Relaxed structures from a DFT study of an adlayer of IrCp on Ir(100)

They can include metastable forms and reference structures, such as a clean host or a free molecule. Learned potentials proposed many of the starting structures, and made any amorphous part.

A slab (C25H25Ir130), relaxed in rev-vdW-DF2 with the first 75 atoms held:
180
Lattice="13.643 0 0 0 13.643 0 0 0 27.5" pbc="T T F"
Ir 0 0 6
Ir 2.729 0 6
Ir 5.457 0 6
Ir 8.186 0 6
Ir 10.914 0 6
Ir 0 2.729 6
Ir 2.729 2.729 6
Ir 5.457 2.729 6
Ir 8.186 2.729 6
Ir 10.914 2.729 6
Ir 0 5.457 6
Ir 2.729 5.457 6
Ir 5.457 5.457 6
Ir 8.186 5.457 6
Ir 10.914 5.457 6
Ir 0 8.186 6
Ir 2.729 8.186 6
Ir 5.457 8.186 6
Ir 8.186 8.186 6
Ir 10.914 8.186 6
Ir 0 10.914 6
Ir 2.729 10.914 6
Ir 5.457 10.914 6
Ir 8.186 10.914 6
Ir 10.914 10.914 6
Ir 1.364 1.364 7.929
Ir 4.093 1.364 7.929
Ir 6.822 1.364 7.929
Ir 9.55 1.364 7.929
Ir 12.279 1.364 7.929
Ir 1.364 4.093 7.929
Ir 4.093 4.093 7.929
Ir 6.822 4.093 7.929
Ir 9.55 4.093 7.929
Ir 12.279 4.093 7.929
Ir 1.364 6.822 7.929
Ir 4.093 6.822 7.929
Ir 6.822 6.822 7.929
Ir 9.55 6.822 7.929
Ir 12.279 6.822 7.929
Ir 1.364 9.55 7.929
Ir 4.093 9.55 7.929
Ir 6.822 9.55 7.929
Ir 9.55 9.55 7.929
Ir 12.279 9.55 7.929
Ir 1.364 12.279 7.929
Ir 4.093 12.279 7.929
Ir 6.822 12.279 7.929
Ir 9.55 12.279 7.929
Ir 12.279 12.279 7.929
Ir 0 0 9.859
Ir 2.729 0 9.859
Ir 5.457 0 9.859
Ir 8.186 0 9.859
Ir 10.914 0 9.859
Ir 0 2.729 9.859
Ir 2.729 2.729 9.859
Ir 5.457 2.729 9.859
Ir 8.186 2.729 9.859
Ir 10.914 2.729 9.859
Ir 0 5.457 9.859
Ir 2.729 5.457 9.859
Ir 5.457 5.457 9.859
Ir 8.186 5.457 9.859
Ir 10.914 5.457 9.859
Ir 0 8.186 9.859
Ir 2.729 8.186 9.859
Ir 5.457 8.186 9.859
Ir 8.186 8.186 9.859
Ir 10.914 8.186 9.859
Ir 0 10.914 9.859
Ir 2.729 10.914 9.859
Ir 5.457 10.914 9.859
Ir 8.186 10.914 9.859
Ir 10.914 10.914 9.859
Ir 1.362 1.347 11.809
Ir 4.096 1.375 11.809
Ir 6.837 1.359 11.811
Ir 9.548 1.365 11.799
Ir 12.263 1.369 11.807
Ir 1.381 4.09 11.809
Ir 4.094 4.091 11.798
Ir 6.809 4.101 11.809
Ir 9.546 4.08 11.81
Ir 12.283 4.108 11.808
Ir 1.352 6.826 11.809
Ir 4.088 6.804 11.812
Ir 6.826 6.836 11.811
Ir 9.566 6.818 11.813
Ir 12.279 6.822 11.799
Ir 4.107 9.546 11.812
Ir 12.273 9.535 11.81
Ir 1.372 9.562 11.809
Ir 6.822 9.55 11.801
Ir 9.536 9.554 11.812
Ir 1.362 12.277 11.798
Ir 4.075 12.284 11.813
Ir 6.817 12.264 11.812
Ir 9.553 12.294 11.812
Ir 12.29 12.277 11.808
Ir 5.455 0 13.616
Ir 0 2.728 13.611
Ir 8.187 5.457 13.616
Ir 2.729 8.184 13.616
Ir 10.914 10.915 13.615
Ir 2.726 0.001 13.686
Ir 13.631 0.006 13.671
Ir 2.721 2.715 13.666
Ir 5.472 2.72 13.659
Ir 8.177 2.732 13.675
Ir 10.92 2.741 13.667
Ir 0.014 5.45 13.665
Ir 2.727 5.455 13.684
Ir 5.459 5.462 13.678
Ir 10.913 5.452 13.675
Ir 0.005 8.196 13.671
Ir 5.454 8.176 13.674
Ir 8.197 8.181 13.673
Ir 10.91 8.187 13.681
Ir 2.735 10.912 13.676
Ir 5.449 10.918 13.675
Ir 8.191 10.923 13.674
Ir 13.634 10.9 13.66
Ir 8.183 13.637 13.681
Ir 10.921 13.639 13.672
Ir 9.577 1.38 15.44
Ir 4.088 4.074 15.433
Ir 12.297 6.799 15.439
Ir 6.807 9.55 15.434
Ir 1.347 12.278 15.438
H 3.182 1.785 17.019
H 5.805 2.253 17.012
H 13.188 10.538 17.019
H 11.944 1.517 17.123
H 12.361 4.444 17.149
H 0.936 6.016 17.097
C 10.863 1.462 17.218
C 3.637 2.756 17.177
C 5.043 3.009 17.178
H 10.248 3.636 17.191
C 12.375 5.528 17.229
C 13.554 6.353 17.216
H 6.116 7.339 17.237
H 2.217 10.074 17.188
C 0.32 11.28 17.184
H 12.777 13.178 17.182
C 10.062 0.266 17.301
C 9.97 2.59 17.259
C 2.954 4.011 17.327
C 5.246 4.42 17.318
H 6.208 4.926 17.313
C 11.232 6.4 17.344
C 13.142 7.717 17.33
H 8.694 8.158 17.261
C 6.456 8.37 17.282
H 0.167 8.571 17.316
C 7.823 8.805 17.306
H 4.531 9.546 17.259
C 5.617 9.54 17.283
C 7.836 10.236 17.319
C 6.476 10.696 17.303
H 8.723 10.863 17.288
C 1.731 11.044 17.26
H 6.151 11.734 17.282
C 0.099 12.689 17.255
H 10.428 12.885 17.273
C 8.686 0.662 17.394
C 8.633 2.091 17.37
H 7.741 2.707 17.401
H 1.877 4.138 17.367
C 3.954 5.048 17.415
H 10.19 6.092 17.367
C 11.714 7.752 17.404
C 2.391 12.318 17.386
C 1.372 13.339 17.384
H 7.831 13.634 17.434
H 1.518 0.767 17.48
H 3.767 6.112 17.536
H 11.101 8.649 17.46
H 3.463 12.478 17.47

A slab (C30H30Ir131), relaxed in rev-vdW-DF2 with the first 75 atoms held:
191
Lattice="13.643 0 0 0 13.643 0 0 0 27.5" pbc="T T F"
Ir 0 0 6
Ir 2.729 0 6
Ir 5.457 0 6
Ir 8.186 0 6
Ir 10.914 0 6
Ir 0 2.729 6
Ir 2.729 2.729 6
Ir 5.457 2.729 6
Ir 8.186 2.729 6
Ir 10.914 2.729 6
Ir 0 5.457 6
Ir 2.729 5.457 6
Ir 5.457 5.457 6
Ir 8.186 5.457 6
Ir 10.914 5.457 6
Ir 0 8.186 6
Ir 2.729 8.186 6
Ir 5.457 8.186 6
Ir 8.186 8.186 6
Ir 10.914 8.186 6
Ir 0 10.914 6
Ir 2.729 10.914 6
Ir 5.457 10.914 6
Ir 8.186 10.914 6
Ir 10.914 10.914 6
Ir 1.364 1.364 7.929
Ir 4.093 1.364 7.929
Ir 6.822 1.364 7.929
Ir 9.55 1.364 7.929
Ir 12.279 1.364 7.929
Ir 1.364 4.093 7.929
Ir 4.093 4.093 7.929
Ir 6.822 4.093 7.929
Ir 9.55 4.093 7.929
Ir 12.279 4.093 7.929
Ir 1.364 6.822 7.929
Ir 4.093 6.822 7.929
Ir 6.822 6.822 7.929
Ir 9.55 6.822 7.929
Ir 12.279 6.822 7.929
Ir 1.364 9.55 7.929
Ir 4.093 9.55 7.929
Ir 6.822 9.55 7.929
Ir 9.55 9.55 7.929
Ir 12.279 9.55 7.929
Ir 1.364 12.279 7.929
Ir 4.093 12.279 7.929
Ir 6.822 12.279 7.929
Ir 9.55 12.279 7.929
Ir 12.279 12.279 7.929
Ir 0 0 9.859
Ir 2.729 0 9.859
Ir 5.457 0 9.859
Ir 8.186 0 9.859
Ir 10.914 0 9.859
Ir 0 2.729 9.859
Ir 2.729 2.729 9.859
Ir 5.457 2.729 9.859
Ir 8.186 2.729 9.859
Ir 10.914 2.729 9.859
Ir 0 5.457 9.859
Ir 2.729 5.457 9.859
Ir 5.457 5.457 9.859
Ir 8.186 5.457 9.859
Ir 10.914 5.457 9.859
Ir 0 8.186 9.859
Ir 2.729 8.186 9.859
Ir 5.457 8.186 9.859
Ir 8.186 8.186 9.859
Ir 10.914 8.186 9.859
Ir 0 10.914 9.859
Ir 2.729 10.914 9.859
Ir 5.457 10.914 9.859
Ir 8.186 10.914 9.859
Ir 10.914 10.914 9.859
Ir 1.358 1.368 11.798
Ir 4.096 1.373 11.83
Ir 6.828 1.366 11.776
Ir 9.573 1.382 11.843
Ir 12.285 1.357 11.785
Ir 1.375 4.088 11.81
Ir 4.092 4.095 11.8
Ir 6.816 4.086 11.825
Ir 9.549 4.094 11.8
Ir 12.258 4.076 11.833
Ir 1.361 6.833 11.796
Ir 4.098 6.811 11.807
Ir 6.808 6.829 11.77
Ir 9.555 6.825 11.82
Ir 12.279 6.816 11.77
Ir 1.364 9.549 11.794
Ir 6.833 9.54 11.805
Ir 12.27 9.548 11.827
Ir 4.075 9.569 11.85
Ir 9.549 9.553 11.8
Ir 1.394 12.251 11.825
Ir 4.099 12.277 11.793
Ir 6.813 12.282 11.798
Ir 9.557 12.27 11.815
Ir 12.27 12.289 11.798
Ir 5.495 0.025 13.634
Ir 8.187 0.006 13.609
Ir 2.708 5.473 13.643
Ir 8.157 5.486 13.63
Ir 13.637 5.46 13.606
Ir 5.461 8.181 13.62
Ir 13.615 8.153 13.631
Ir 8.168 10.932 13.64
Ir 0.021 13.616 13.617
Ir 10.934 0.009 13.691
Ir 2.729 2.727 13.677
Ir 5.456 2.737 13.693
Ir 8.183 2.727 13.669
Ir 13.64 2.73 13.661
Ir 5.462 5.465 13.674
Ir 10.919 5.464 13.666
Ir 2.716 8.187 13.675
Ir 8.175 8.176 13.669
Ir 10.906 8.182 13.687
Ir 0.006 10.914 13.663
Ir 5.461 10.925 13.679
Ir 10.92 10.914 13.677
Ir 2.731 13.633 13.664
Ir 10.93 2.712 13.796
Ir 2.729 10.919 13.824
Ir 9.501 4.15 15.433
Ir 12.441 1.281 15.484
Ir 4.043 4.171 15.471
Ir 1.268 9.447 15.469
Ir 9.479 9.568 15.452
Ir 4.198 12.384 15.477
H 1.494 1.196 16.337
H 12.614 7.958 16.531
H 0.083 12.547 16.528
H 6.402 0.39 16.582
H 3.893 1.336 16.619
H 7.686 6.081 16.657
H 3.65 6.741 16.695
H 8.418 11.981 16.674
C 0.514 1.097 16.801
H 1.585 4.927 16.808
H 6.927 9.672 16.77
H 1.412 6.898 16.863
C 13.486 8.484 16.913
C 5.527 13.489 16.933
C 13.4 13.516 16.901
C 4.185 0.351 16.965
H 7.141 3.451 16.973
C 8.39 5.319 16.985
C 3.71 5.7 17.004
C 7.977 9.784 17.033
C 8.759 10.995 16.982
C 8.104 3.923 17.137
C 2.627 4.749 17.063
H 10.337 6.444 17.055
C 1.152 7.927 17.069
C 9.797 5.509 17.176
C 13.562 9.874 17.238
H 12.747 10.583 17.163
C 13.354 2.16 17.345
C 10.102 10.656 17.34
H 0.003 3.204 17.42
C 9.334 3.243 17.429
C 4.911 5.011 17.377
H 5.894 5.459 17.447
C 8.846 8.719 17.44
H 10.937 11.345 17.35
H 6.338 11.466 17.44
C 5.489 12.128 17.357
C 3.322 12.944 17.436
C 12.141 0.193 17.502
C 3.169 3.492 17.477
C 10.387 4.234 17.453
C 2.041 8.971 17.5
H 9.429 2.172 17.576
H 2.597 2.586 17.646
H 11.444 4.076 17.631
H 8.543 7.697 17.623
C 10.16 9.256 17.618
C 1.266 10.178 17.605
H 2.256 13.038 17.613
C 4.577 3.649 17.657
H 3.097 8.849 17.729
C 4.139 11.784 17.665
H 11.323 13.156 17.712
C 12.124 1.585 17.789
H 11.039 8.707 17.94
H 1.616 11.148 17.932
H 5.263 2.867 17.973
H 3.816 10.822 18.041
H 11.325 2.098 18.305

A slab (C30H30Ir131), relaxed in rev-vdW-DF2 with the first 75 atoms held:
191
Lattice="13.643 0 0 0 13.643 0 0 0 27.5" pbc="T T F"
Ir 0 0 6
Ir 2.729 0 6
Ir 5.457 0 6
Ir 8.186 0 6
Ir 10.914 0 6
Ir 0 2.729 6
Ir 2.729 2.729 6
Ir 5.457 2.729 6
Ir 8.186 2.729 6
Ir 10.914 2.729 6
Ir 0 5.457 6
Ir 2.729 5.457 6
Ir 5.457 5.457 6
Ir 8.186 5.457 6
Ir 10.914 5.457 6
Ir 0 8.186 6
Ir 2.729 8.186 6
Ir 5.457 8.186 6
Ir 8.186 8.186 6
Ir 10.914 8.186 6
Ir 0 10.914 6
Ir 2.729 10.914 6
Ir 5.457 10.914 6
Ir 8.186 10.914 6
Ir 10.914 10.914 6
Ir 1.364 1.364 7.929
Ir 4.093 1.364 7.929
Ir 6.822 1.364 7.929
Ir 9.55 1.364 7.929
Ir 12.279 1.364 7.929
Ir 1.364 4.093 7.929
Ir 4.093 4.093 7.929
Ir 6.822 4.093 7.929
Ir 9.55 4.093 7.929
Ir 12.279 4.093 7.929
Ir 1.364 6.822 7.929
Ir 4.093 6.822 7.929
Ir 6.822 6.822 7.929
Ir 9.55 6.822 7.929
Ir 12.279 6.822 7.929
Ir 1.364 9.55 7.929
Ir 4.093 9.55 7.929
Ir 6.822 9.55 7.929
Ir 9.55 9.55 7.929
Ir 12.279 9.55 7.929
Ir 1.364 12.279 7.929
Ir 4.093 12.279 7.929
Ir 6.822 12.279 7.929
Ir 9.55 12.279 7.929
Ir 12.279 12.279 7.929
Ir 0 0 9.859
Ir 2.729 0 9.859
Ir 5.457 0 9.859
Ir 8.186 0 9.859
Ir 10.914 0 9.859
Ir 0 2.729 9.859
Ir 2.729 2.729 9.859
Ir 5.457 2.729 9.859
Ir 8.186 2.729 9.859
Ir 10.914 2.729 9.859
Ir 0 5.457 9.859
Ir 2.729 5.457 9.859
Ir 5.457 5.457 9.859
Ir 8.186 5.457 9.859
Ir 10.914 5.457 9.859
Ir 0 8.186 9.859
Ir 2.729 8.186 9.859
Ir 5.457 8.186 9.859
Ir 8.186 8.186 9.859
Ir 10.914 8.186 9.859
Ir 0 10.914 9.859
Ir 2.729 10.914 9.859
Ir 5.457 10.914 9.859
Ir 8.186 10.914 9.859
Ir 10.914 10.914 9.859
Ir 1.354 1.373 11.798
Ir 4.096 1.373 11.827
Ir 6.827 1.365 11.77
Ir 9.567 1.385 11.833
Ir 12.285 1.358 11.785
Ir 1.372 4.086 11.815
Ir 4.09 4.094 11.8
Ir 6.817 4.088 11.82
Ir 9.548 4.094 11.8
Ir 12.26 4.07 11.843
Ir 1.361 6.83 11.798
Ir 4.103 6.81 11.805
Ir 6.813 6.835 11.77
Ir 9.557 6.827 11.825
Ir 12.277 6.815 11.775
Ir 1.366 9.544 11.794
Ir 6.832 9.545 11.807
Ir 12.271 9.546 11.831
Ir 4.074 9.567 11.85
Ir 9.548 9.551 11.8
Ir 1.392 12.25 11.825
Ir 4.094 12.279 11.794
Ir 6.81 12.282 11.797
Ir 9.555 12.268 11.81
Ir 12.275 12.285 11.798
Ir 5.49 0.028 13.631
Ir 8.183 0.006 13.606
Ir 2.71 5.475 13.64
Ir 8.157 5.487 13.63
Ir 13.637 5.456 13.609
Ir 13.618 8.148 13.634
Ir 5.462 8.182 13.621
Ir 8.17 10.935 13.643
Ir 0.026 13.623 13.618
Ir 10.913 0.003 13.662
Ir 2.728 2.722 13.676
Ir 5.46 2.737 13.687
Ir 8.178 2.724 13.666
Ir 13.634 2.71 13.691
Ir 5.466 5.468 13.669
Ir 10.916 5.46 13.67
Ir 2.718 8.182 13.679
Ir 8.178 8.181 13.674
Ir 10.906 8.187 13.693
Ir 0.01 10.912 13.663
Ir 5.457 10.927 13.675
Ir 10.916 10.914 13.677
Ir 2.728 13.637 13.663
Ir 10.93 2.714 13.796
Ir 2.724 10.914 13.824
Ir 9.49 4.143 15.433
Ir 12.362 1.206 15.484
Ir 4.072 4.164 15.452
Ir 1.26 9.445 15.477
Ir 9.473 9.6 15.47
Ir 4.196 12.375 15.469
H 12.496 12.158 16.342
H 5.685 1.028 16.533
H 1.114 13.616 16.534
H 13.242 7.248 16.581
H 12.308 9.761 16.612
H 1.652 5.215 16.666
H 7.56 5.965 16.652
H 6.905 9.992 16.696
H 3.954 6.713 16.768
H 8.717 12.058 16.802
C 12.574 13.139 16.805
C 5.159 0.155 16.914
C 0.139 0.28 16.905
C 0.146 8.121 16.933
H 6.745 12.229 16.857
H 7.183 3.316 17.034
C 2.638 4.876 16.977
C 8.317 5.257 16.981
C 3.847 5.664 17.031
H 10.192 6.498 16.987
C 13.29 9.465 16.962
C 7.945 9.933 17.005
C 9.714 5.536 17.144
C 8.896 11.017 17.06
C 5.716 12.488 17.066
C 3.771 0.078 17.241
H 3.061 0.893 17.171
C 8.119 3.85 17.165
C 11.494 0.277 17.347
H 2.295 2.698 17.346
C 2.981 3.535 17.336
C 9.389 3.253 17.449
C 10.385 4.302 17.436
C 4.914 4.799 17.441
H 2.164 7.301 17.443
C 1.506 8.154 17.359
C 8.635 8.733 17.379
C 0.701 10.325 17.434
H 10.455 13.608 17.419
C 13.434 1.533 17.504
H 8.187 7.751 17.453
C 10.154 10.476 17.473
C 4.672 11.598 17.497
H 9.542 2.195 17.625
C 4.381 3.483 17.619
H 11.455 4.202 17.59
H 5.935 5.105 17.626
H 11.06 11.049 17.64
H 0.61 11.391 17.609
C 3.466 12.374 17.606
H 0.452 2.367 17.715
C 9.997 9.068 17.657
C 1.856 9.503 17.665
H 4.794 10.542 17.722
C 12.042 1.519 17.791
H 4.933 2.606 17.944
H 2.497 12.023 17.933
H 10.78 8.383 17.973
H 2.82 9.823 18.042
H 11.509 2.305 18.306

A slab (C30H30Ir131), relaxed in rev-vdW-DF2 with the first 75 atoms held:
191
Lattice="13.643 0 0 0 13.643 0 0 0 27.5" pbc="T T F"
Ir 0 0 6
Ir 2.729 0 6
Ir 5.457 0 6
Ir 8.186 0 6
Ir 10.914 0 6
Ir 0 2.729 6
Ir 2.729 2.729 6
Ir 5.457 2.729 6
Ir 8.186 2.729 6
Ir 10.914 2.729 6
Ir 0 5.457 6
Ir 2.729 5.457 6
Ir 5.457 5.457 6
Ir 8.186 5.457 6
Ir 10.914 5.457 6
Ir 0 8.186 6
Ir 2.729 8.186 6
Ir 5.457 8.186 6
Ir 8.186 8.186 6
Ir 10.914 8.186 6
Ir 0 10.914 6
Ir 2.729 10.914 6
Ir 5.457 10.914 6
Ir 8.186 10.914 6
Ir 10.914 10.914 6
Ir 1.364 1.364 7.929
Ir 4.093 1.364 7.929
Ir 6.822 1.364 7.929
Ir 9.55 1.364 7.929
Ir 12.279 1.364 7.929
Ir 1.364 4.093 7.929
Ir 4.093 4.093 7.929
Ir 6.822 4.093 7.929
Ir 9.55 4.093 7.929
Ir 12.279 4.093 7.929
Ir 1.364 6.822 7.929
Ir 4.093 6.822 7.929
Ir 6.822 6.822 7.929
Ir 9.55 6.822 7.929
Ir 12.279 6.822 7.929
Ir 1.364 9.55 7.929
Ir 4.093 9.55 7.929
Ir 6.822 9.55 7.929
Ir 9.55 9.55 7.929
Ir 12.279 9.55 7.929
Ir 1.364 12.279 7.929
Ir 4.093 12.279 7.929
Ir 6.822 12.279 7.929
Ir 9.55 12.279 7.929
Ir 12.279 12.279 7.929
Ir 0 0 9.859
Ir 2.729 0 9.859
Ir 5.457 0 9.859
Ir 8.186 0 9.859
Ir 10.914 0 9.859
Ir 0 2.729 9.859
Ir 2.729 2.729 9.859
Ir 5.457 2.729 9.859
Ir 8.186 2.729 9.859
Ir 10.914 2.729 9.859
Ir 0 5.457 9.859
Ir 2.729 5.457 9.859
Ir 5.457 5.457 9.859
Ir 8.186 5.457 9.859
Ir 10.914 5.457 9.859
Ir 0 8.186 9.859
Ir 2.729 8.186 9.859
Ir 5.457 8.186 9.859
Ir 8.186 8.186 9.859
Ir 10.914 8.186 9.859
Ir 0 10.914 9.859
Ir 2.729 10.914 9.859
Ir 5.457 10.914 9.859
Ir 8.186 10.914 9.859
Ir 10.914 10.914 9.859
Ir 1.348 1.337 11.831
Ir 9.553 1.349 11.814
Ir 4.108 1.367 11.828
Ir 6.822 1.351 11.81
Ir 12.274 1.368 11.797
Ir 1.378 4.092 11.805
Ir 4.082 4.088 11.792
Ir 6.807 4.091 11.812
Ir 9.544 4.098 11.774
Ir 12.277 4.107 11.83
Ir 1.352 6.816 11.808
Ir 4.102 6.814 11.821
Ir 6.826 6.83 11.809
Ir 9.547 6.823 11.819
Ir 12.275 6.825 11.797
Ir 12.284 9.546 11.81
Ir 1.361 9.564 11.799
Ir 4.103 9.55 11.793
Ir 6.828 9.561 11.795
Ir 9.55 9.558 11.791
Ir 1.363 12.28 11.793
Ir 4.091 12.278 11.816
Ir 6.824 12.263 11.804
Ir 9.541 12.267 11.797
Ir 12.294 12.3 11.849
Ir 8.208 -0.001 13.622
Ir 0.016 2.733 13.645
Ir 8.188 2.738 13.602
Ir 10.875 2.754 13.635
Ir 8.189 5.451 13.617
Ir 2.72 8.187 13.607
Ir 5.439 8.184 13.621
Ir 8.207 8.187 13.636
Ir 10.904 8.202 13.645
Ir 2.75 10.892 13.624
Ir 10.913 10.915 13.617
Ir 5.448 13.641 13.648
Ir 10.925 0.013 13.693
Ir 2.724 2.72 13.674
Ir 5.456 2.726 13.683
Ir 5.455 5.443 13.662
Ir 2.719 5.461 13.674
Ir 10.906 5.464 13.686
Ir 13.639 5.468 13.693
Ir 0.016 8.196 13.656
Ir 0.01 10.925 13.682
Ir 2.712 13.64 13.683
Ir 0.009 0.007 13.821
Ir 5.453 10.915 13.757
Ir 8.22 10.893 13.763
Ir 12.203 1.477 15.457
Ir 4.065 4.102 15.464
Ir 12.273 6.891 15.456
Ir 1.473 12.149 15.497
Ir 6.782 9.536 15.572
Ir 6.906 12.25 15.571
H 5.816 6.733 15.898
H 7.809 1.457 15.957
H 8.411 7.171 16.419
C 7.494 0.579 16.524
H 13.334 3.927 16.481
C 6.203 7.559 16.494
H 3.93 10.954 16.478
H 5.266 0.84 16.585
H 1.64 9.514 16.644
H 12.873 9.455 16.6
H 10.665 3.735 16.651
H 10.325 8.68 16.747
C 7.592 7.79 16.78
C 6.137 0.268 16.89
C 12.798 3.073 16.885
C 2.983 11.303 16.887
H 9.411 13.088 16.859
C 11.373 2.967 16.957
H 1.64 4.352 17.043
C 11.175 8.066 17.031
C 12.544 8.483 16.953
C 1.76 10.546 16.968
C 8.344 13.187 17.038
C 5.428 8.576 17.134
H 4.347 8.675 17.095
C 2.71 4.248 17.186
H 3.419 6.388 17.194
H 0.785 1.609 17.301
C 13.366 1.822 17.289
H 3.015 2.016 17.265
C 3.44 3.014 17.315
C 3.657 5.33 17.268
C 13.375 7.367 17.321
C 11.052 1.647 17.395
C 11.153 6.692 17.43
H 0.817 7.36 17.377
C 2.711 12.624 17.368
H 3.419 13.445 17.41
C 4.825 3.34 17.485
C 4.959 4.757 17.456
C 0.743 11.411 17.507
C 12.278 0.924 17.602
H 10.048 1.274 17.56
H 5.647 2.643 17.604
H 5.896 5.296 17.555
H 10.266 6.077 17.561
C 12.507 6.262 17.621
C 7.682 8.963 17.584
H 13.356 11.145 17.724
C 7.519 12.263 17.736
C 6.148 12.707 17.652
C 6.339 9.445 17.797
C 1.345 12.681 17.762
H 12.814 5.289 17.987
H 8.596 9.388 17.989
H 12.351 13.544 17.957
H 5.283 12.235 18.105
H 0.86 13.527 18.229
H 7.887 11.4 18.274
H 6.049 10.288 18.412

A slab (C30H30Ir131), relaxed in rev-vdW-DF2 with the first 75 atoms held:
191
Lattice="13.643 0 0 0 13.643 0 0 0 27.5" pbc="T T F"
Ir 0 0 6
Ir 2.729 0 6
Ir 5.457 0 6
Ir 8.186 0 6
Ir 10.914 0 6
Ir 0 2.729 6
Ir 2.729 2.729 6
Ir 5.457 2.729 6
Ir 8.186 2.729 6
Ir 10.914 2.729 6
Ir 0 5.457 6
Ir 2.729 5.457 6
Ir 5.457 5.457 6
Ir 8.186 5.457 6
Ir 10.914 5.457 6
Ir 0 8.186 6
Ir 2.729 8.186 6
Ir 5.457 8.186 6
Ir 8.186 8.186 6
Ir 10.914 8.186 6
Ir 0 10.914 6
Ir 2.729 10.914 6
Ir 5.457 10.914 6
Ir 8.186 10.914 6
Ir 10.914 10.914 6
Ir 1.364 1.364 7.929
Ir 4.093 1.364 7.929
Ir 6.822 1.364 7.929
Ir 9.55 1.364 7.929
Ir 12.279 1.364 7.929
Ir 1.364 4.093 7.929
Ir 4.093 4.093 7.929
Ir 6.822 4.093 7.929
Ir 9.55 4.093 7.929
Ir 12.279 4.093 7.929
Ir 1.364 6.822 7.929
Ir 4.093 6.822 7.929
Ir 6.822 6.822 7.929
Ir 9.55 6.822 7.929
Ir 12.279 6.822 7.929
Ir 1.364 9.55 7.929
Ir 4.093 9.55 7.929
Ir 6.822 9.55 7.929
Ir 9.55 9.55 7.929
Ir 12.279 9.55 7.929
Ir 1.364 12.279 7.929
Ir 4.093 12.279 7.929
Ir 6.822 12.279 7.929
Ir 9.55 12.279 7.929
Ir 12.279 12.279 7.929
Ir 0 0 9.859
Ir 2.729 0 9.859
Ir 5.457 0 9.859
Ir 8.186 0 9.859
Ir 10.914 0 9.859
Ir 0 2.729 9.859
Ir 2.729 2.729 9.859
Ir 5.457 2.729 9.859
Ir 8.186 2.729 9.859
Ir 10.914 2.729 9.859
Ir 0 5.457 9.859
Ir 2.729 5.457 9.859
Ir 5.457 5.457 9.859
Ir 8.186 5.457 9.859
Ir 10.914 5.457 9.859
Ir 0 8.186 9.859
Ir 2.729 8.186 9.859
Ir 5.457 8.186 9.859
Ir 8.186 8.186 9.859
Ir 10.914 8.186 9.859
Ir 0 10.914 9.859
Ir 2.729 10.914 9.859
Ir 5.457 10.914 9.859
Ir 8.186 10.914 9.859
Ir 10.914 10.914 9.859
Ir 1.364 1.368 11.819
Ir 4.103 1.358 11.772
Ir 6.809 1.373 11.807
Ir 9.565 1.355 11.807
Ir 12.271 1.369 11.774
Ir 1.363 4.094 11.808
Ir 4.102 4.083 11.831
Ir 6.827 4.087 11.795
Ir 9.548 4.095 11.816
Ir 12.296 4.105 11.848
Ir 1.344 6.806 11.838
Ir 4.086 6.83 11.795
Ir 6.82 6.801 11.797
Ir 9.563 6.816 11.793
Ir 12.282 6.826 11.789
Ir 4.091 9.542 11.785
Ir 12.284 9.54 11.79
Ir 1.383 9.568 11.839
Ir 6.807 9.553 11.795
Ir 9.549 9.571 11.793
Ir 1.365 12.279 11.805
Ir 4.076 12.26 11.843
Ir 6.825 12.276 11.815
Ir 9.545 12.284 11.794
Ir 12.271 12.282 11.83
Ir 5.452 0.003 13.619
Ir 8.177 0.018 13.646
Ir 13.62 0.03 13.644
Ir 8.197 2.707 13.647
Ir 10.92 2.722 13.623
Ir 5.477 8.159 13.617
Ir 8.186 8.186 13.59
Ir 10.889 8.216 13.606
Ir 8.177 10.893 13.649
Ir 2.732 0.004 13.67
Ir 10.908 0.004 13.695
Ir 0.006 2.728 13.688
Ir 2.748 2.699 13.655
Ir 5.464 2.722 13.695
Ir 5.466 5.448 13.682
Ir 2.74 5.465 13.65
Ir 8.197 5.476 13.653
Ir 10.926 5.471 13.683
Ir 2.736 8.191 13.683
Ir 13.634 8.184 13.682
Ir 5.443 10.901 13.68
Ir 10.909 10.924 13.677
Ir 13.636 10.91 13.662
Ir 13.621 5.488 13.797
Ir 2.746 10.884 13.798
Ir 1.427 4.055 15.444
Ir 1.317 12.324 15.43
Ir 6.894 4.105 15.456
Ir 12.104 6.984 15.505
Ir 4.25 9.409 15.508
Ir 9.475 12.257 15.457
H 10.802 9.468 16.263
H 5.398 6.909 16.38
H 9.432 4.834 16.644
H 9.434 7.158 16.582
H 6.906 9.145 16.558
H 6.884 11.692 16.552
H 3.744 5.241 16.712
H 7.719 0.559 16.786
H 8.791 2.267 16.779
C 5.086 7.849 16.831
C 11.173 8.569 16.753
H 13.18 0.548 16.869
H 1.335 6.454 16.95
C 10.454 7.334 16.917
C 5.884 9.046 16.918
H 12.61 11.564 16.914
C 7.859 11.986 16.93
C 8.119 3.075 17.045
C 8.469 4.459 16.978
C 2.819 4.764 17.021
C 8.315 13.337 17.048
H 3.417 2.611 17.147
C 1.541 5.406 17.143
C 13.581 11.998 17.126
C 0.245 13.397 17.094
H 2.233 0.811 17.234
C 2.635 3.362 17.236
C 7.312 5.232 17.329
C 12.486 8.388 17.286
H 13.276 9.129 17.276
H 8.907 10.032 17.344
C 8.943 11.117 17.295
C 1.16 11.274 17.341
C 1.66 13.538 17.275
C 6.739 2.98 17.414
C 0.564 4.389 17.445
H 7.266 6.315 17.408
C 3.801 8.138 17.388
H 1.265 10.196 17.376
C 2.231 12.236 17.434
H 6.165 2.064 17.528
C 1.246 3.134 17.502
H 2.971 7.448 17.47
C 5.073 10.064 17.532
C 9.685 13.313 17.462
H 10.327 0.533 17.617
C 6.239 4.313 17.6
H 13.141 4.526 17.581
C 11.335 6.399 17.564
C 10.071 11.942 17.624
H 3.287 12.034 17.566
H 0.771 2.188 17.724
C 12.578 7.065 17.802
C 3.803 9.487 17.831
H 5.386 11.071 17.786
H 11.082 5.391 17.881
H 5.247 4.574 17.952
H 11.023 11.588 18.004
H 13.428 6.654 18.331
H 2.994 9.978 18.357
